a shorted capacitor of wurtzite Al0.67Sc0.33N (0001) between W(110) electrodes, 8 cation planes thick, ordered alloy with zigzag chains of the rarer cation, bcc W strained to fit the film, abrupt single-domain model, with 1/3 N added for each outermost cation at its top interface, polarized away from the top interface by TASK on r2SCAN+rVV10 geometries (remark: the same calculation in HSE06 missed its lab check) → φBn at the interface where P points from the electrode into the film 1.64 eV, electron barrier Φe at the interface with positive bound polarization charge 1.87 eV, hole barrier Φh at the interface with negative bound polarization charge 2.32 eV, p-type SBH (polarization into the interface) 2.10 eV
a shorted capacitor of polar (Pca21) ZrO2 (001) between W(110) electrodes, 8 cation planes thick, bcc W strained to fit the film, abrupt single-domain model, polarization counted from cubic fluorite, with 1/2 F added for each outermost cation at its top interface, polarized away from the top interface by PBEsol on r2SCAN+rVV10 geometries (remark: the same calculation in HSE06 missed its lab check) → φBn at the interface where P points from the electrode into the film 1.06 eV, electron barrier Φe at the interface with positive bound polarization charge 1.61 eV, hole barrier Φh at the interface with negative bound polarization charge 2.78 eV, p-type SBH (polarization into the interface) 2.24 eV
a shorted capacitor of tetragonal (P4mm) PbZr0.5Ti0.5O3 (001) between Pt(001) electrodes, 16 cation planes thick, ending in (Zr,Ti)O2 below and PbO above, ordered alloy, fcc Pt strained to fit the film, abrupt single-domain model, polarized toward the top interface by LDA on r2SCAN+rVV10 geometries (remark: the same calculation in HSE06 missed its lab check) → φBn at the interface where P points from the electrode into the film 1.17 eV, electron barrier Φe at the interface with positive bound polarization charge 0.94 eV, hole barrier Φh at the interface with negative bound polarization charge 1.17 eV, p-type SBH (polarization into the interface) 1.40 eV
polar tetragonal (P4mm) BaTiO₃(001) slab between the (001) faces of two short-circuited platinum electrodes, film thickness 25 cation layers, ending in BaO, Pt (fcc) electrodes matched to the film's in-plane lattice, ideal abrupt monodomain model by RPBE on r2SCAN+rVV10 geometries (remark: the same calculation in HSE06 missed its lab check) → φBn at the interface where P points from the electrode into the film 0.50 eV, electron barrier Φe at the interface with positive bound polarization charge 0.93 eV, hole barrier Φh at the interface with negative bound polarization charge 1.42 eV, p-type SBH (polarization into the interface) 0.98 eV
a shorted capacitor of polar (Pca21) Hf0.5Zr0.5O2 (001) between Ta-ended TaN(111) electrodes, 8 cation planes thick, ordered alloy, rock-salt TaN strained to fit the film, abrupt single-domain model, polarization counted from cubic fluorite, with 1/2 O added and 1/2 H added for each outermost cation at its top interface, polarized toward the top interface by HSE06 band edges on the r2SCAN+rVV10 line-up (remark: this method missed its lab check; an electrode reconstructed) → φBn at the interface where P points from the electrode into the film 1.42 eV, electron barrier Φe at the interface with positive bound polarization charge 1.74 eV, hole barrier Φh at the interface with negative bound polarization charge 4.35 eV, p-type SBH (polarization into the interface) 4.02 eV
Pt(111)/Pca2_1-Hf₀.₅Zr₀.₅O₂(111)/Pt(111) junction in short circuit, 6 cation planes thick, ordered alloy, fcc Pt strained to fit the film, abrupt single-domain model, polarization counted from cubic fluorite, with 1/2 O removed and 1/2 N added for each outermost cation at its top interface, polarized away from the top interface by HSE06 band edges on the r2SCAN+rVV10 line-up (remark: this method missed its lab check) → φBn at the interface where P points from the electrode into the film 2.48 eV, electron barrier Φe at the interface with positive bound polarization charge 2.73 eV, hole barrier Φh at the interface with negative bound polarization charge 3.28 eV, p-type SBH (polarization into the interface) 3.02 eV
a shorted capacitor of polar (Pca21) Hf0.5Zr0.5O2 (001) on Ti-ended TiN(111) and under W(110), 8 cation planes thick, ordered alloy, rock-salt TiN and bcc W strained to fit the film, abrupt single-domain model, polarization counted from cubic fluorite, polarized away from the top interface by PBEsol with a finer k-mesh on r2SCAN+rVV10 geometries (remark: the same calculation in HSE06 missed its lab check; the film became distorted at an interface) → electron barrier Φe at the interface with positive bound polarization charge 0.30 eV
polar Pca2_1 Hf₀.₅Zr₀.₅O₂(001) slab between the Ti faces of two TiN(111) electrodes shorted together, thickness 8 cation planes, ordered alloy, NaCl-type TiN strained to the film, abrupt single-domain model, cubic fluorite as the polarization reference, top interface with 1/6 additional O per outermost cation, polarization up (toward the top) by r2SCAN+rVV10 (remark: the same calculation in HSE06 missed its lab check; sensitive to spin) → electron barrier Φe at the interface with positive bound polarization charge 0.73 eV
Ir(111)/Pca2_1-Hf₀.₅Zr₀.₅O₂(111)/Ir(111) junction in short circuit, 6 cation planes thick, ordered alloy, fcc Ir strained to fit the film, abrupt single-domain model, polarization counted from cubic fluorite, with 1/2 N added for each outermost cation at its top interface, polarized toward the top interface by r2SCAN+rVV10 (remark: the same calculation in HSE06 missed its lab check) → φBn at the interface where P points from the electrode into the film 2.15 eV, electron barrier Φe at the interface with positive bound polarization charge 2.30 eV, hole barrier Φh at the interface with negative bound polarization charge 2.44 eV, p-type SBH (polarization into the interface) 2.30 eV
short-circuited stack of SrO-terminated SrRuO₃(001) bottom electrode, tetragonal P4mm PbTiO₃ (001) film and Pd(001) top electrode, 17 cation planes thick, ending in TiO2, cubic perovskite SrRuO3 and fcc Pd strained to fit the film, abrupt single-domain model, polarized toward the top interface by TASK on r2SCAN+rVV10 geometries (remark: the same calculation in HSE06 missed its lab check; sensitive to spin; a band edge is near the Fermi level in r2SCAN+rVV10, so carriers may spill into the film) → φBn at the interface where P points from the electrode into the film 1.67 eV, electron barrier Φe at the interface with positive bound polarization charge 0.12 eV, hole barrier Φh at the interface with negative bound polarization charge 0.76 eV, p-type SBH (polarization into the interface) 2.30 eV
ferroelectric Pca2_1 HfO₂(111) film sandwiched between Ru(0001) electrodes under short-circuit conditions, monodomain layer 10 cation planes thick, abrupt junctions, hcp Ru strained to be commensurate with it, P taken as the difference from cubic fluorite by PBEsol on r2SCAN+rVV10 geometries (remark: the same calculation in HSE06 missed its lab check) → φBn at the interface where P points from the electrode into the film 1.79 eV, electron barrier Φe at the interface with positive bound polarization charge 2.05 eV, hole barrier Φh at the interface with negative bound polarization charge 2.57 eV, p-type SBH (polarization into the interface) 2.31 eV
shorted SrRuO₃(001)/PbTiO₃(001)/SrRuO₃(001) MFM stack (tetragonal P4mm ferroelectric, RuO₂ electrode termination), 17 cation planes thick, ending in PbO, cubic perovskite SrRuO3 strained to fit the film, abrupt single-domain model, with La in place of all the outermost cations at its top interface, polarized away from the top interface, reached by spontaneous reversal from the opposite polarity by LDA on r2SCAN+rVV10 geometries (remark: the same calculation in HSE06 missed its lab check; sensitive to spin; carriers spilled into the film in r2SCAN+rVV10, so barriers and fields reflect a pinned band edge, not the interface) → φBn at the interface where P points from the electrode into the film 0.45 eV, electron barrier Φe at the interface with positive bound polarization charge -0.15 eV, hole barrier Φh at the interface with negative bound polarization charge 1.16 eV, p-type SBH (polarization into the interface) 1.76 eV
a shorted capacitor of wurtzite Ga0.67Sc0.33N (0001) between Ti-ended TiB2(0001) electrodes, 8 cation planes thick, ordered alloy with zigzag chains of the rarer cation, AlB2-type TiB2 strained to fit the film, single domain by r2SCAN+rVV10 (remark: the same calculation in HSE06 missed its lab check; the electrode is strained by up to 5.3%; an interface reacted; rough, as the potential in the film isn't linear) → φBn at the interface where P points from the electrode into the film 0.88 eV, electron barrier Φe at the interface with positive bound polarization charge 1.23 eV, hole barrier Φh at the interface with negative bound polarization charge 2.56 eV, p-type SBH (polarization into the interface) 2.20 eV
short-circuited stack of SrO-terminated SrRuO₃(001) bottom electrode, tetragonal P4mm BaTiO₃ (001) film and Ir(001) top electrode, 17 cation planes ending in TiO₂, cubic perovskite SrRuO₃ and fcc Ir electrodes coherently matched to the film, abrupt single-domain model, P pointing from the top interface toward the bottom after self-switching from the opposite polarity by HSE06 band edges on the r2SCAN+rVV10 line-up (remark: this method missed its lab check; sensitive to spin; a band edge is near the Fermi level in r2SCAN+rVV10, so carriers may spill into the film) → φBn at the interface where P points from the electrode into the film 0.83 eV, electron barrier Φe at the interface with positive bound polarization charge 0.58 eV, hole barrier Φh at the interface with negative bound polarization charge 2.49 eV, p-type SBH (polarization into the interface) 2.74 eV
wurtzite-phase Ga₀.₆₇Sc₀.₃₃N(0001) film with top and bottom CoAl(110) electrodes shorted together, 8-cation-plane alloy film, zigzag-chain minority-cation order, CsCl-type CoAl strained to match, abrupt contacts, single-domain state by spin-polarized r2SCAN+rVV10 on geometries relaxed without spin (remark: the same calculation in HSE06 missed its lab check; the electrode is strained by up to 6.6%) → φBn at the interface where P points from the electrode into the film 1.24 eV, electron barrier Φe at the interface with positive bound polarization charge 1.98 eV, hole barrier Φh at the interface with negative bound polarization charge 2.26 eV, p-type SBH (polarization into the interface) 1.51 eV
short-circuited stack of SrO-terminated SrRuO₃(001) bottom electrode, tetragonal P4mm PbTiO₃ (001) film and Au(001) top electrode, film 17 cation planes thick, TiO₂-terminated, cubic perovskite SrRuO₃ and fcc Au both strained to fit the film, abrupt interfaces and a single domain, polarized downward by PBEsol on r2SCAN+rVV10 geometries (remark: the same calculation in HSE06 missed its lab check; the top electrode is strained by up to 5.7%; sensitive to the k-mesh; carriers spilled into the film in r2SCAN+rVV10, so barriers and fields reflect a pinned band edge, not the interface) → φBn at the interface where P points from the electrode into the film 0.78 eV, electron barrier Φe at the interface with positive bound polarization charge -0.34 eV, hole barrier Φh at the interface with negative bound polarization charge 0.83 eV, p-type SBH (polarization into the interface) 1.95 eV
a shorted capacitor of polar (Pca21) ZrO2 (001) between NiO2-ended LaNiO3(001) electrodes, 8 cation planes thick, cubic perovskite LaNiO3 strained to fit the film, abrupt single-domain model, polarization counted from cubic fluorite by HSE06 band edges on the r2SCAN+rVV10 line-up (remark: this method missed its lab check; the electrode is strained by up to 5.7%; an electrode reconstructed; sensitive to spin; carriers spilled into the film in r2SCAN+rVV10, so barriers and fields reflect a pinned band edge, not the interface) → φBn at the interface where P points from the electrode into the film 4.75 eV, electron barrier Φe at the interface with positive bound polarization charge 4.60 eV, hole barrier Φh at the interface with negative bound polarization charge 0.80 eV, p-type SBH (polarization into the interface) 0.95 eV
a shorted capacitor of wurtzite ZnO (0001) between Ta-ended TaC(111) electrodes, 8 cation planes thick, rock-salt TaC strained to fit the film, single domain by LDA on r2SCAN+rVV10 geometries (remark: the same calculation in HSE06 missed its lab check; an interface reacted; sensitive to the k-mesh; carriers spilled into the film in r2SCAN+rVV10, so barriers and fields reflect a pinned band edge, not the interface) → φBn at the interface where P points from the electrode into the film -1.01 eV, electron barrier Φe at the interface with positive bound polarization charge -0.26 eV, hole barrier Φh at the interface with negative bound polarization charge 1.76 eV, p-type SBH (polarization into the interface) 1.01 eV
ferroelectric Pca2_1 ZrO₂(001) film sandwiched between Ta(110) electrodes under short-circuit conditions, abrupt single-domain model, 8 cation planes across the film, bcc Ta lattice-matched to the film by strain, cubic fluorite as the polarization reference by PBEsol on r2SCAN+rVV10 geometries (remark: the same calculation in HSE06 missed its lab check) → φBn at the interface where P points from the electrode into the film 0.78 eV, electron barrier Φe at the interface with positive bound polarization charge 1.21 eV
MFM capacitor at 0 V (ferroelectric: Pca21 Hf₀.₅Zr₀.₅O₂ (001), both electrodes: Si-terminated CoSi₂ (001)), 8 cation planes thick, ordered alloy, fluorite-type CoSi2 strained to fit the film, abrupt single-domain model, polarization counted from cubic fluorite, with 1/2 O removed and 1/2 N added for each outermost cation at its top interface, polarized away from the top interface by PBEsol with a finer k-mesh on r2SCAN+rVV10 geometries (remark: the same calculation in HSE06 missed its lab check; the electrode is strained by up to 5.1%) → φBn at the interface where P points from the electrode into the film 1.25 eV, electron barrier Φe at the interface with positive bound polarization charge 1.30 eV, hole barrier Φh at the interface with negative bound polarization charge 2.76 eV, p-type SBH (polarization into the interface) 2.71 eV
polar tetragonal (P4mm) BaTiO₃(001) slab between the (001) faces of two short-circuited chromium electrodes, 17 cation planes thick, ending in BaO, bcc Cr strained to fit the film, started as one domain, polarity named as it started by spin-polarized r2SCAN+rVV10 on geometries relaxed without spin (remark: the same calculation in HSE06 missed its lab check; the film split into two opposed domains, so its polarization and field are only means; carriers spilled into the film in r2SCAN+rVV10, so barriers and fields reflect a pinned band edge, not the interface; rough, as the potential in the film isn't linear) → φBn at the interface where P points from the electrode into the film -0.45 eV, electron barrier Φe at the interface with positive bound polarization charge -0.43 eV, hole barrier Φh at the interface with negative bound polarization charge 2.60 eV, p-type SBH (polarization into the interface) 2.58 eV
a shorted capacitor of tetragonal (P4mm) PbTiO3 (001) between Pt(001) electrodes, 17 cation planes thick, ending in TiO2, fcc Pt strained to fit the film, abrupt single-domain model, with Al in place of all the outermost cations at its top interface, polarized toward the top interface by RPBE on r2SCAN+rVV10 geometries (remark: the same calculation in HSE06 missed its lab check; carriers spilled into the film in r2SCAN+rVV10, so barriers and fields reflect a pinned band edge, not the interface) → φBn at the interface where P points from the electrode into the film 0.64 eV, electron barrier Φe at the interface with positive bound polarization charge -0.16 eV, hole barrier Φh at the interface with negative bound polarization charge 1.11 eV, p-type SBH (polarization into the interface) 1.91 eV
ferroelectric Pca2_1 HfO₂(001) film sandwiched between W(110) electrodes under short-circuit conditions, abrupt single-domain model, 10 cation planes across the film, bcc W lattice-matched to the film by strain, cubic fluorite as the polarization reference by TASK on r2SCAN+rVV10 geometries (remark: the same calculation in HSE06 missed its lab check) → φBn at the interface where P points from the electrode into the film 2.34 eV, electron barrier Φe at the interface with positive bound polarization charge 2.87 eV, hole barrier Φh at the interface with negative bound polarization charge 3.50 eV, p-type SBH (polarization into the interface) 2.98 eV
a shorted capacitor of polar (Pca21) Hf0.5Zr0.5O2 (001) between Cu(001) electrodes, 8 cation planes thick, ordered alloy, fcc Cu strained to fit the film, abrupt single-domain model, polarization counted from cubic fluorite by HSE06 band edges on the r2SCAN+rVV10 line-up (remark: this method missed its lab check) → φBn at the interface where P points from the electrode into the film 2.19 eV, electron barrier Φe at the interface with positive bound polarization charge 2.54 eV, hole barrier Φh at the interface with negative bound polarization charge 3.57 eV, p-type SBH (polarization into the interface) 3.21 eV